Calculated properties

[transition-state theory on r2SCAN+rVV10] (2×1) Si(100) with F on every dimer atom, one each, etch step (*Si)2(*SiF)GeF + HF(g) → (*Si)2GeF2 + *SiHF (HF breaking the Ge-Si dimer bond; Ge in place of the reacting Si atom), simulation cell with a 1.18 nm² cross-section parallel to the surface (remark: this method missed its lab check on barriers): log10 of the surface reaction rate constant in s⁻¹ at 25 °C, from the adsorbed state = -15.0, log10 of the surface reaction rate constant in s⁻¹ at 250 °C, from the adsorbed state = -3.0, log10 of the surface reaction rate constant in s⁻¹ at 600 °C, from the adsorbed state = 3.4
[r2SCAN+rVV10] In-doped layered hexagonal Zn0.67Mg0.33O with charge-compensating cation vacancies (In on 4.17%, vacancies on 2.08% of cation sites), layers held flat, 0 GPa, Zn29Mg16In2O48 quasirandom supercell, single configuration (remark: not checked against measurements): relative energy (wurtzite phase = 0) = 15.7 meV per formula unit
[LC-ωPBE-D3(BJ)/SMD//B3LYP-D4] Ge cluster model Ge(GeH3)(OH)F-GeH3 undergoing Ge-Ge oxidation by HO2⁻ in water, explicit solvation by 3 extra waters, 1 molar etchant, oxidation in more than one elementary step (remark: this method missed its lab check): relative Gibbs energy of the pre-reactive complex (25 °C, separated reactants as zero) = -1.1 kJ mol⁻¹, G_rel of the 1st TS (forming Ge–O bond, 25 °C, zero at separated reactants) = 20.5 kJ mol⁻¹, Gibbs energy of the addition intermediate at 25 °C measured from the isolated reactants = -9.1 kJ mol⁻¹, ΔG(isolated reactants → TS2) at 25 °C (Ge-O forms while Ge-Ge and O-O break in TS2) = 86.2 kJ mol⁻¹, G(product complex) − G(separated reactants) at 25 °C = -390.6 kJ mol⁻¹
[rev-vdW-DF2 on r2SCAN+rVV10 geometries] LaAlO3 in non-crystalline form, one Ar atom, site of lowest insertion energy in one supercell, nearest atom of the unperturbed glass 2.52 Å from its center, tightest contact Ar–O 2.73 Å (remark: not checked against measurements; a learned potential made the glass): insertion energy (from the gas phase, negative when bound) = 0.92 eV
[rev-vdW-DF2] TaF4 adsorbed on Si-terminated TaSi2(10-12) precovered with 15.7 Si per nm², 1.53 nm² cell (remark: the surface itself rearranges; the layer rearranges into a lower form than its reference; the layer is metastable): total net Bader charge summed over the adsorbate atoms = 0.06 e, change in surface work function after adsorption = 0.35 eV, maximum harmonic vibrational wavenumber of the adsorbate = 643 1/cm
[r2SCAN+rVV10 on rescaled r2SCAN geometries] IrO2 (P4_2/mnm, No. 136), P bound to the O vacancy, P with 3 Ir and 1 O neighbors, incl. vacancy formation, μ_P from PH3 with H2 released, μ_O from pure O (remark: not checked against measurements): heat of solution without zero-point correction = 2.70 eV, energy of solution corrected for zero-point vibrations using r2SCAN frequencies = 2.55 eV
[rev-vdW-DF2] SiH2CH3 coadsorbed with a pre-existing Cp adlayer (1.9 per nm²) on Co/Si-terminated CoSi(100), 1.56 nm² of surface per periodic cell: total net Bader charge summed over the adsorbate atoms = 0.07 e, change in surface work function after adsorption = -0.07 eV, maximum harmonic vibrational wavenumber of the adsorbate = 3009 1/cm
[LAK on r2SCAN geometries] amorphous ternary oxide containing indium and gallium in a mole ratio of 1 to 2, Ga atom (with a share of the trapped electrons; neighbours O at 1.90, 1.91 and 1.92 Å; nearest metal In at 2.68 Å; 2.62 Å from the defect) at an O vacancy holding one H (charge -1; as H on metal; the missing O was bonded to 3 Ga; nearest metals Ga at 2.0 Å, Ga at 2.0 Å, Ga at 2.6 Å, In at 3.2 Å and Ga at 3.3 Å) (remark: such values missed their lab check; a learned potential made the glass; metals trap two of the electrons, and in HSE06 such forms are almost never as stable as charge +1): C_Q(⁷¹Ga) = -14.0 MHz, EFG asymmetry parameter η = 0.30
[r2SCAN meta-GGA] monoclinic ZrO2 (P2_1/c, No. 14), Mg_Zr defect, M_tot = 1 μ_B at q = +1, M_tot = 0 μ_B at q = 0 (remark: the same atoms are lower as another defect; the host itself traps this carrier about as well; this method missed its lab check): (0/1+) CTL above the VBM = 0.26 eV, (0/1+) CTL below the CBM = 3.90 eV
[ωB97X-D3(BJ)] transition state of the gas-phase protolysis MnCp2 + CH3OH → Mn(CH3O)Cp + CpH, sextet path: absolute value of the imaginary frequency = 959 1/cm, Hirshfeld charge of the first reactant fragment = 0.11 e, summed atomic spin populations Σρ_spin of the reactant 1 fragment = 4.89
[DFT (PBEsol)] β-Si3N4(0001) with 6.0 NH2 and 6.0 NH per nm², band of the Mo-N stretch of N bonded to Mo and Si (mixed with the Si-N stretch of N bonded to Mo and Si; twist of NH2 bonded to two Si; one mode per cell) at the reacting site after the step N-MoF5* + NH3 → N-MoF4(NH2)* + HF (earlier: MoF6 binds at N-H and loses F as HF; one surface proton had also moved), 1.5 nm² cell (remark: such values missed their lab check in r2SCAN+rVV10; the product may have lower forms): harmonic frequency = 1063 1/cm
[LAK on r2SCAN geometries] amorphous In-Ga-Zn oxide (In:Ga:Zn = 3:2:1), O atom (bonded to 2 In, 1 Ga and 1 Zn; 3.79 Å from the defect) at an O vacancy with one H 2.0 Å away (charge -1; as H on metal; the missing O was bonded to 3 In and 1 Ga; the metals nearest to the vacant site are Ga at 1.8 Å, In at 1.8 Å, In at 2.2 Å, In at 2.4 Å and Ga at 3.8 Å) (remark: such values missed their lab check; a learned potential made the glass; it may ionize in a larger cell; metals trap two of the electrons, and in HSE06 such forms are almost never as stable as charge +1): ¹⁷O quadrupole coupling C_Q (eQV_zz/h) = -2.67 MHz
[r2SCAN+rVV10] fluorinated wurtzite ZnO(10-10), with 11.9 F per nm², ligand transfer F* + SiF3Cl → Cl* + SiF4, which hands Cl to a top Zn atom (originally bonded to 4 F and 1 O), 1.34 nm² cell (remark: not checked against measurements; the surface is metastable, as it has a lower form): adsorption energy of the reactant in the initial state, negative when bound = -0.58 eV, energy of the separated products relative to the separated reactants, in the most stable surface configuration found = -1.14 eV
[r2SCAN+rVV10] 2D MoS2 monolayer with one top S in 16 removed, etch step PF3(g) → F (on 2 Mo) + PF2 (near the surface, with no covalent bond to it) (PF3 breaking its P-F bond), computational cell spanning 1.40 nm² in the surface plane (remark: its k-points omit Γ, so the gap may be too wide): E_HOMO − E_vac of the slab before reaction = -6.07 eV, position of the slab's lowest empty level prior to reaction, with the vacuum level set to zero = -4.85 eV
[HSE06 ΔSCF on r2SCAN geometries] amorphous In-Zn oxide (In:Zn = 1:2), O atom (neighbours Zn at 1.99 Å (which has 4 O), Zn at 2.01 Å (4 O), Zn at 2.05 Å (4 O), In at 2.17 Å (5 O); 2.59 Å from the defect) at an O vacancy (charge +2; the missing O was bonded to 1 In and 3 Zn; nearest metals Zn at 1.9 Å, Zn at 2.3 Å, In at 2.3 Å, Zn at 2.6 Å and Zn at 2.9 Å) (remark: not checked against measurements; a learned potential made the glass; without the cell's charged background, about 0.2 eV higher per unit of positive charge): O 1s XPS binding energy shift vs. the mean over O atoms in the defect-free film = 0.62 eV
[RPBE//r2SCAN+rVV10] AgCl(100), reaction Ag* + Cl* + HI(g) → Ag vacancy + AgI(g) + HCl(g) at a top Ag atom (originally bonded to 4 Cl), 1.81 nm² cell (remark: r2SCAN+rVV10 missed its lab check on which materials etch; the whole slab distorted, so it may not be the real surface): overall energy of reaction per atom etched = 0.38 eV
[r2SCAN on HSE06 geometries] 4H-SiC, Tc_Si defect, 4H polytype, charge +1, spin 1, on the quasi-cubic site of Si, about C3v symmetry, nucleus: C with 4 Si at 1.89 to 1.92 Å, 3.08 Å from the atom with the most spin (remark: in a test radical the isotropic part was over 25% off the all-electron value): A_iso(¹³C) = -1.38 MHz, ¹³C anisotropic hyperfine parameter b (A∥ = a + 2b) = 0.59 MHz
[ωB97X-V] post-reaction complex of the ligand exchange WH(O)Cl3 + AlH3 → WH2(O)Cl2 + AlH2Cl in the gas phase, total electron spin 0: W–Cl separation for the bond that undergoes scission in the reaction = 2.60 Å, Mayer bond order (MBO) of the W–Cl bond cleaved during the reaction = 0.48, Al–H separation for the bond that undergoes scission in the reaction = 3.53 Å, Mayer bond order (MBO) of the Al–H bond cleaved during the reaction = 0.00, d(W–H) for the bond formed by the reaction = 1.67 Å, Mayer bond order of the W–H bond formed in the reaction = 0.91
[r2SCAN meta-GGA] GaN with dual cation substitution by Be (25%) and Ge (25%) in the layered-hexagonal (h-BN-type) phase, layers held planar, 0 GPa, Ga24Be12Ge12N48 quasirandom supercell, single configuration (remark: not checked against measurements): relative energy (wurtzite phase = 0) = 461.9 meV per formula unit
[r2SCAN+rVV10 on rescaled r2SCAN geometries] HfN (Fm-3m), interstitial P, P takes a site of N and pushes that atom out, under 1 bar of P2, if no compound forms (remark: not checked against measurements; the small cell strains the interstitial, raising its energy): log₁₀ solubility of P (P/host atomic ratio) at 100 °C = -74.9, log₁₀ solubility of P (P/host atomic ratio) at 400 °C = -43.6, log₁₀ solubility of P (P/host atomic ratio) at 800 °C = -29.0
[r2SCAN meta-GGA] amorphous ternary oxide containing indium and zinc in a mole ratio of 1 to 1, O atom (neighbours Zn at 1.88 Å (which has 4 O), In at 2.03 Å (5 O), In at 2.16 Å (5 O); 3.18 Å from the defect) at an O vacancy with one H 3.4 Å away (charge -1; as H on metal; the missing O was bonded to 3 In and 1 Zn; the metals nearest to the vacant site are Zn at 1.6 Å, In at 1.9 Å, In at 1.9 Å, In at 2.8 Å and In at 3.4 Å) (remark: such values missed their lab check; a learned potential made the glass; it may ionize in a larger cell; metals trap two of the electrons, and in HSE06 such forms are almost never as stable as charge +1): ¹⁷O quadrupole coupling C_Q (eQV_zz/h) = 4.74 MHz, EFG asymmetry parameter η = 0.39
[DD-r2SCAN] α-Al2O3, (O_i–Ga_Al) defect complex, lowest-energy configuration for each charge state (remark: not checked against measurements): relaxation volume at charge +1, Fermi level at the top of the valence band = 12.1 Å³, relaxation volume (charge state +1, electron reservoir at the CBM) = 20.2 Å³
[PBE0-D3(BJ)/SMD//B3LYP-D4] oxidation of the Ge-Ge bond in the Ge(OH)3-GeH3 cluster (a model for germanium) by CH3C(O)OOH in the presence of HF in aqueous medium, stepwise oxidation mechanism, with 3 additional explicit waters, etchant as a preformed complex at 1 M (remark: this method missed its lab check): ΔG(INT3, adduct) vs. separated reactants at 25 °C = 54.5 kJ mol⁻¹, Gibbs energy of the fourth transition state relative to the separated reactants (Ge-O forms, Ge-Ge breaks, O-O breaks and H transfer, 25 °C) = 86.8 kJ/mol, G(product complex) − G(separated reactants) at 25 °C = -345.0 kJ mol⁻¹
[r2SCAN+rVV10] α-cristobalite SiO2(101) with a single-silanol density of 4.9 nm⁻², reaction O-Zr(NMe2)2(OH)* + H2O → O-Zr(NMe2)(OH)2* + HNMe2 (co-reactant's ligand exchange; following O-H* + Zr(NMe2)4 → O-Zr(NMe2)3* + HNMe2 and then O-Zr(NMe2)3* + H2O → O-Zr(NMe2)2(OH)* + HNMe2; the grafted Zr is bonded to one O and one OH of the surface), calculated in a cell of 1.63 square nanometers (remark: charges from the smooth valence density): net Bader charge of the reacting Zr at the TS = 2.58 e, net Bader charge of the reacting N at the TS = -1.30 e, net Bader charge of the reacting O at the TS = -1.31 e, net Bader charge of the reacting H at the TS = 0.57 e